DFT results

scalar-relativistic MP2 predicts that an isolated neutral Li–Ti atom pair (lowest electronic state found, relative to the separate atoms) (remark: not checked against measurements) has an energy relative to the separated atoms at R = 2.2 Å of 0.257 eV.
scalar-relativistic MP2 gives an isolated neutral Tl–Bi atom pair (lowest electronic state found, relative to the separate atoms) (remark: not checked against measurements; lacks spin-orbit coupling, which matters here) an energy relative to the separated atoms at R = 1.2 Å of 181.9 eV, an energy relative to the separated atoms at R = 1.3 Å of 117.4 eV, an energy relative to the separated atoms at R = 1.4 Å of 76.05 eV, an energy relative to the separated atoms at R = 1.5 Å of 49.30 eV, an energy relative to the separated atoms at R = 1.6 Å of 31.86 eV and an energy relative to the separated atoms at R = 1.8 Å of 12.87 eV.
scalar-relativistic LDA gives an isolated neutral Ag–Bi atom pair (lowest electronic state found, relative to the separate atoms) (remark: not checked against measurements) an energy relative to the separated atoms at R = 0.9 Å of 518.9 eV, an energy relative to the separated atoms at R = 1 Å of 329.7 eV and an energy relative to the separated atoms at R = 1.1 Å of 213.4 eV.
scalar-relativistic LDA predicts that an isolated pair of neutral Zn and Os atoms (lowest electronic state found, relative to the separate atoms) (remark: not checked against measurements) has an energy relative to the separated atoms at R = 0.8 Å of 442.7 eV and an energy relative to the separated atoms at R = 0.9 Å of 263.7 eV.
scalar-relativistic MP2 gives an isolated neutral Mn–Zn atom pair (lowest electronic state found, relative to the separate atoms) (remark: not checked against measurements) an energy relative to the separated atoms at R = 2.4 Å of 0.536 eV, an energy relative to the separated atoms at R = 2.6 Å of 0.222 eV and an energy relative to the separated atoms at R = 2.8 Å of 0.071 eV.
scalar-relativistic Hartree-Fock predicts that an isolated pair of neutral C and Hf atoms (lowest electronic state found, relative to the separate atoms) (remark: not checked against measurements; lacks spin-orbit coupling, which matters here) has an energy relative to the separated atoms at R = 1.4 Å of 3.367 eV, an energy relative to the separated atoms at R = 1.5 Å of 0.818 eV and an energy relative to the separated atoms at R = 1.6 Å of -0.668 eV.
scalar-relativistic ωB97M-V predicts that an isolated neutral Lu–Ir atom pair (lowest electronic state found, relative to the separate atoms) (remark: not checked against measurements; lacks spin-orbit coupling, which matters here) has an energy relative to the separated atoms at R = 1.1 Å of 159.4 eV, an energy relative to the separated atoms at R = 1.2 Å of 95.59 eV, an energy relative to the separated atoms at R = 1.3 Å of 56.69 eV, an energy relative to the separated atoms at R = 1.4 Å of 32.69 eV, an energy relative to the separated atoms at R = 1.5 Å of 17.84 eV and an energy relative to the separated atoms at R = 1.6 Å of 8.682 eV.
scalar-relativistic MP2 gives an isolated neutral Rh–Os atom pair (lowest electronic state found, relative to the separate atoms) (remark: not checked against measurements; less sure, as one determinant describes the pair poorly) an energy relative to the separated atoms at R = 1 Å of 239.9 eV.
scalar-relativistic LDA gives an isolated neutral Cl–Os atom pair (lowest electronic state found, relative to the separate atoms) (remark: not checked against measurements; lacks spin-orbit coupling, which matters here) an energy relative to the separated atoms at R = 1.6 Å of 2.272 eV, an energy relative to the separated atoms at R = 1.8 Å of -2.913 eV and an energy relative to the separated atoms at R = 2 Å of -4.430 eV.
scalar-relativistic MP2 predicts that an isolated pair of neutral Y and Tl atoms (lowest electronic state found, relative to the separate atoms) (remark: not checked against measurements; lacks spin-orbit coupling, which matters here) has an energy relative to the separated atoms at R = 1.1 Å of 179.8 eV, an energy relative to the separated atoms at R = 1.2 Å of 119.5 eV, an energy relative to the separated atoms at R = 1.3 Å of 80.82 eV, an energy relative to the separated atoms at R = 1.4 Å of 55.31 eV, an energy relative to the separated atoms at R = 1.5 Å of 38.13 eV and an energy relative to the separated atoms at R = 1.6 Å of 26.36 eV.
scalar-relativistic ωB97M-V gives an isolated pair of neutral Pt and Bi atoms (lowest electronic state found, relative to the separate atoms) (remark: not checked against measurements; lacks spin-orbit coupling, which matters here) an energy relative to the separated atoms at R = 2 Å of 0.950 eV, an energy relative to the separated atoms at R = 2.2 Å of -1.790 eV and an energy relative to the separated atoms at R = 2.4 Å of -2.392 eV.
scalar-relativistic r2SCAN predicts that an isolated neutral Cr–Ag atom pair (lowest electronic state found, relative to the separate atoms) (remark: not checked against measurements) has an energy relative to the separated atoms at R = 1.2 Å of 53.97 eV, an energy relative to the separated atoms at R = 1.3 Å of 35.53 eV, an energy relative to the separated atoms at R = 1.4 Å of 22.82 eV, an energy relative to the separated atoms at R = 1.5 Å of 14.61 eV, an energy relative to the separated atoms at R = 1.6 Å of 9.229 eV and an energy relative to the separated atoms at R = 1.8 Å of 3.213 eV.